Computed values

triclinic zinc cadmium mercury oxide (Zn2CdHg3O6) (P1, #1) | DFT (PBEsol) | density 8.672 g/cm³ | mean distance to the nearest neighbour 2.040 Å | lattice constant a 5.909 Å | lattice constant b 5.965 Å | lattice constant c 6.133 Å | mean distance from Cd to its 4 nearest neighbours 2.192 Å
trigonal C2 Ga2 Ti3 V1 (P3m1, #156) | DFT (r2SCAN) | density 5.671 g/cm³ | mean distance to the nearest neighbour 2.250 Å | lattice constant a 3.026 Å | lattice constant c 13.22 Å | mean distance from the Ga site to its 12 nearest neighbours 2.906 Å
trigonal Nb1 S5 Se5 Ti4 (P3m1, #156) | r2SCAN+rVV10 | density 4.500 g/cm³ | mean distance to the nearest neighbour 2.481 Å | lattice constant a 3.463 Å | lattice constant c 29.82 Å | mean distance from the Nb site to its 6 nearest neighbours 2.544 Å
hexagonal Bi1 F1 Te1 (P63mc, #186) | DFT (r2SCAN) | density 7.054 g/cm³ | mean distance to the nearest neighbour 2.699 Å | lattice constant a 4.173 Å | lattice constant c 11.10 Å | mean distance from the Te site to its 10 nearest neighbours 3.482 Å
rhombohedral ordered In0.5Ga0.5N (R3m, #160) | DFT (r2SCAN) | density 6.559 g/cm³ | mean distance to the nearest neighbour 2.010 Å | lattice constant a 3.353 Å | lattice constant c 33.17 Å | mean distance from the N site to its 4 nearest neighbours 2.062 Å
monoclinic ordered Ba0.5Sr0.5ZnIn (Cm, #8) | DFT (r2SCAN) | density 5.761 g/cm³ | mean distance to the nearest neighbour 2.997 Å | mean distance from Ba to its 16 nearest neighbours 3.706 Å | mean distance from Sr to its 16 nearest neighbours 3.694 Å
rhombohedral C1 Hf1 O1 Zr1 (R3m, #160) | DFT (PBEsol) | density 10.04 g/cm³ | mean distance to the nearest neighbour 2.253 Å | lattice constant a 3.183 Å | lattice constant c 16.83 Å | mean distance from the O site to its 6 nearest neighbours 2.398 Å
orthorhombic Ta-Al compound Ta2Al (Cmcm, #63) | DFT (r2SCAN) | density 12.52 g/cm³ | mean distance to the nearest neighbour 2.829 Å | lattice constant a 4.026 Å | lattice constant b 12.90 Å | lattice constant c 3.973 Å | mean distance from the Ta site to its first shell of neighbours 2.985 Å [experiment: Ta2Al (P42/mnm): density = 12.774 g/cm³ (X-ray)]
rhombohedral Ba3 Bi1 Ca3 H3 Sb2 (R32, #155) | hybrid DFT (HSE06) | density 4.733 g/cm³ | mean distance to the nearest neighbour 2.729 Å | lattice constant a 9.025 Å | lattice constant c 14.74 Å | mean distance from Bi to its 3 nearest neighbours 3.032 Å | mean distance from Sb to its 3 nearest neighbours 2.997 Å
triclinic Ta-W-Ti-Ru compound Ta4W4TiRu (P-1, #2) | DFT (PBEsol) | density 16.56 g/cm³ | mean distance to the nearest neighbour 2.721 Å | lattice constant a 5.273 Å | lattice constant b 5.273 Å | lattice constant c 6.962 Å | mean distance from Ru to its 8 nearest neighbours 2.743 Å
hexagonal Ba-Ir compound Ba2Ir (P63mc, #186) | DFT (r2SCAN) | density 5.862 g/cm³ | mean distance to the nearest neighbour 3.050 Å | lattice constant a 4.545 Å | lattice constant c 14.78 Å | mean distance from the Ir site to its 6 nearest neighbours 3.051 Å
orthorhombic barium strontium zinc oxide (BaSrZn3O5) (Amm2, #38) | DFT (PBEsol) | density 5.728 g/cm³ | mean distance to the nearest neighbour 2.089 Å | lattice constant a 3.550 Å | lattice constant b 4.166 Å | lattice constant c 19.64 Å | mean distance from the Zn site to its 4 nearest neighbours 2.016 Å